According to HSE06+SOC, the Zn$_{x}$Mg$_{1-x}$S (x = 0.25)/Zn$_{0.9375}$Cd$_{0.0625}$S$_{0.4375}$Se$_{0.5625}$ interface, pseudomorphic on Zn$_{0.25}$Mg$_{0.75}$S(001) has a conduction band offset ΔE$_{c}$ (positive if lower in Zn$_{0.25}$Mg$_{0.75}$S) of -0.364 eV, a valence band offset ΔE$_{v}$ (positive if lower in Zn$_{0.9375}$Cd$_{0.0625}$S$_{0.4375}$Se$_{0.5625}$) of -1.191 eV, a calculated bandgap of Zn$_{0.25}$Mg$_{0.75}$S of 4.131 eV and a calculated bandgap of Zn$_{0.9375}$Cd$_{0.0625}$S$_{0.4375}$Se$_{0.5625}$ of 2.576 eV.